Simulation summary

HSE06 + SOC run on In0.3125Ga0.6875As0.5625Sb0.4375/In0.125Al0.875As on In0.25Al0.75As(001) finished: conduction band step from In₀.₃₁₂₅Ga₀.₆₈₇₅As₀.₅₆₂₅Sb₀.₄₃₇₅ to In₀.₁₂₅Al₀.₈₇₅As = 0.328 eV, valence band step from In₀.₁₂₅Al₀.₈₇₅As to In₀.₃₁₂₅Ga₀.₆₈₇₅As₀.₅₆₂₅Sb₀.₄₃₇₅ = 1.07 eV, calculated band gap E_g of In₀.₃₁₂₅Ga₀.₆₈₇₅As₀.₅₆₂₅Sb₀.₄₃₇₅ = 0.466 eV, calculated band gap E_g of In₀.₁₂₅Al₀.₈₇₅As = 1.87 eV
r2SCAN with HSE06 band edges run on V₃Si/BeTe(001) interface (remark: this method failed a lab check: a barrier's change between two contacts on one III–V crystal; this method failed a lab check: a barrier's change between two nitrides or other such compounds on Si or Ge) finished: Schottky barrier height for electrons = 1.74 eV, Schottky barrier height for holes = 0.672 eV
r2SCAN+rVV10 run on BaZrO₃(100) with a Ru(101̄0) overlayer finished: closest atomic contact across the interface = 2.15 Å, interface dipole Δ = 1.01 eV
r2SCAN+rVV10 with HSE06 band edges run on Sr₃Sn₂O₇(100) covered by NaCl(100) finished: valence band step from Sr₃Sn₂O₇ to NaCl = -1.01 eV, conduction band step from Sr₃Sn₂O₇ to NaCl = 1.55 eV
r2SCAN+rVV10 run on CuInO₂(011̄2) with a SnO₂(100) overlayer, fit 2 finished: interface separation energy = 0.972 J m⁻², closest atomic contact across the interface = 2.11 Å, interface dipole Δ = 1.55 eV
r2SCAN+rVV10 run on BiAlO₃(112̄0) with a Si₃Ge(112) [diamond structure (110)] overlayer finished: closest atomic contact across the interface = 1.67 Å
r2SCAN+rVV10 with HSE06 band edges run on BaTe(100) covered by BiOCl(001) finished: valence band step from BaTe to BiOCl = -3.58 eV, conduction band step from BaTe to BiOCl = -2.26 eV
r²SCAN run on Ta4NiAs (I422) finished: ρ = 14.83 g/cm^3, decomposition energy ΔE_d (compound minus competing phases) = -65 meV per atom, atomisation energy per atom = 6.99 eV per atom, density of states at the Fermi level = 0.51 per eV per atom
r2SCAN+rVV10 run on film of W(110) on LiF(001) (rock salt structure) finished: separation between the metal and substrate slabs = 2.49 Å
r²SCAN run on YGe/Ge(110) interface finished: interfacial energy γ = 0.744 J m⁻²
r2SCAN+rVV10 run on P63/mmc MoS2(0001) on P63/mmc MoTe2(0001), fit 2 finished: interface separation energy = 0.319 J m⁻², closest atomic contact across the interface = 3.59 Å, interface dipole Δ = 0.119 eV
r²SCAN run on HfSi2 on BeTe(001) finished: interfacial energy γ = 0.446 J m⁻²
r2SCAN+rVV10 with HSE06 band edges run on ZnGeO₃(0001) covered by Bi₂Se₃(0001) finished: valence band step from ZnGeO₃ to Bi₂Se₃ = 1.13 eV, conduction band step from ZnGeO₃ to Bi₂Se₃ = -3.11 eV
r2SCAN+rVV10 run on Fm-3m Li2Se(110) on Imma Zn2SnO4(010) [spinel (110)] finished: interface separation energy = 1.82 J m⁻², closest atomic contact across the interface = 1.90 Å, interface dipole Δ = 0.260 eV
r²SCAN run on rhombohedral CaHf₃N₄ (R3̄m) finished: ΔE_f = -1.86 eV per atom
r²SCAN run on trigonal TiTa₂VC₂ (P3m1) finished: ΔE_f = -0.63 eV per atom